First-principles data

With r2SCAN+rVV10, we obtain for Rb3ScNp2S6 (C2/m, #12) an electron density of states mass of 0.68 m_e, an effective density of conduction states at 300 K of 1.4e+19 per cm³, a distance to the next conduction band of its spin of 0.38 eV, a distance to the conduction bottom of the other spin of 0.31 eV, a hole mass of 1.2 m_e and a hole density of states mass of 1.7 m_e.

Calculations on NaSr2YSe4 (P2/m) with r2SCAN+rVV10 yield an electron density of states mass of 0.68 m_e, an effective density of conduction states at 300 K of 1.4e+19 per cm³, a distance to the next conduction band of 1.73 eV, a hole mass of 0.98 m_e, a hole density of states mass of 1.2 m_e and an effective density of valence states at 300 K of 3.3e+19 per cm³.

With r2SCAN, we obtain for SrP2O6 (P21) an electron density of states mass of 0.51 m_e, an effective density of conduction states at 300 K of 9.3e+18 per cm³, a distance to the next conduction band of 0.33 eV, a hole density of states mass of 16 m_e, an effective density of valence states at 300 K of 1.6e+21 per cm³ and a distance to the next valence band of 0.00 eV.

With r2SCAN, we obtain for Sm2As4O9 (P-1, #2) an electron density of states mass of 2.2 m_e, an effective density of conduction states at 300 K of 8.4e+19 per cm³, a distance to the next conduction band of 0.23 eV, a hole mass of 2.1 m_e, a hole density of states mass of 4.0 m_e and an effective density of valence states at 300 K of 2e+20 per cm³.

With r2SCAN, we obtain for Ho2O3 (P-3m1) an electron density of states mass of 1.3 m_e, an effective density of conduction states at 300 K of 3.6e+19 per cm³, a distance to the next conduction band of 1.65 eV, a hole mass of 1.1 m_e, a hole density of states mass of 1.1 m_e and an effective density of valence states at 300 K of 3.1e+19 per cm³.

With r2SCAN, we obtain for KCrOsO6 (P312, #149) an electron density of states mass of 8.9 m_e, an effective density of conduction states at 300 K of 6.6e+20 per cm³, a distance to the next conduction band of its spin of 0.11 eV, a hole mass of 2.3 m_e, a hole density of states mass of 7.6 m_e and an effective density of valence states at 300 K of 5.2e+20 per cm³.

Calculations on V2MoO8 (C2/m) with r2SCAN yield an electron density of states mass of 0.76 m_e, an effective density of conduction states at 300 K of 1.7e+19 per cm³, a distance to the next conduction band of 0.66 eV, a hole mass of 2.6 m_e, a hole density of states mass of 4.4 m_e and an effective density of valence states at 300 K of 2.3e+20 per cm³.

Calculations on K4CdBr6 (R-3c, #167) with r2SCAN+rVV10 yield an electron density of states mass of 0.45 m_e, an effective density of conduction states at 300 K of 7.5e+18 per cm³, a distance to the next conduction band of 0.65 eV, a hole mass of 4.5 m_e, a hole density of states mass of 8.5 m_e and an effective density of valence states at 300 K of 6.2e+20 per cm³.

With r2SCAN, we obtain for Ca2WN3 (P-1) an electron density of states mass of 1.4 m_e, an effective density of conduction states at 300 K of 4.1e+19 per cm³, a distance to the next conduction band of 0.65 eV, a hole mass of 2.3 m_e, a hole density of states mass of 4.0 m_e and an effective density of valence states at 300 K of 2e+20 per cm³.

With r2SCAN, we obtain for Na4GeO3 (Cc, #9) an electron density of states mass of 3.2 m_e, an effective density of conduction states at 300 K of 1.4e+20 per cm³, a distance to the next conduction band of 0.76 eV, a hole mass of 2.1 m_e, a hole density of states mass of 2.4 m_e and an effective density of valence states at 300 K of 9.6e+19 per cm³.

With r2SCAN+rVV10, we obtain for KDy(C2O4)(SO4)·H2O (P2_1/c, #14) an electron density of states mass of 4.4 m_e, an effective density of conduction states at 300 K of 2.3e+20 per cm³, a distance to the next conduction band of 0.00 eV, a hole mass of 19 m_e, a hole density of states mass of 14 m_e and an effective density of valence states at 300 K of 1.3e+21 per cm³.

With r2SCAN+U, we obtain for Ca2CrF6 (P2_1/c, #14) an electron density of states mass of 17 m_e, an effective density of conduction states at 300 K of 1.7e+21 per cm³, a distance to the next conduction band of its spin of 0.00 eV, a distance to the conduction bottom of the other spin of 0.34 eV, a hole density of states mass of 22 m_e and an effective density of valence states at 300 K of 2.6e+21 per cm³.

Calculations on LiPbCrO4 (Imma, #74) with r2SCAN+U yield an electron density of states mass of 0.64 m_e, an effective density of conduction states at 300 K of 1.3e+19 per cm³, a distance to the next conduction band of its spin of 1.15 eV, a hole mass of 4.0 m_e, a hole density of states mass of 9.3 m_e and an effective density of valence states at 300 K of 7.1e+20 per cm³.

Calculations on Ba3InSb3 (Pnma) with r2SCAN+rVV10 yield an electron density of states mass of 0.43 m_e, an effective density of conduction states at 300 K of 7e+18 per cm³, a distance to the next conduction band of 0.01 eV, a hole mass of 0.45 m_e, a hole density of states mass of 0.54 m_e and an effective density of valence states at 300 K of 1e+19 per cm³.

With r2SCAN+rVV10, we obtain for SbBr3 (Pnma) an electron density of states mass of 3.0 m_e, an effective density of conduction states at 300 K of 1.3e+20 per cm³, a distance to the next conduction band of 0.00 eV, a hole mass of 1.8 m_e, a hole density of states mass of 3.4 m_e and an effective density of valence states at 300 K of 1.6e+20 per cm³.

Calculations on KSb2Cl7 (P-1, #2) with r2SCAN+rVV10 yield an electron density of states mass of 2.0 m_e, an effective density of conduction states at 300 K of 7.1e+19 per cm³, a distance to the next conduction band of 0.18 eV, a hole mass of 5.1 m_e, a hole density of states mass of 5.4 m_e and an effective density of valence states at 300 K of 3.2e+20 per cm³.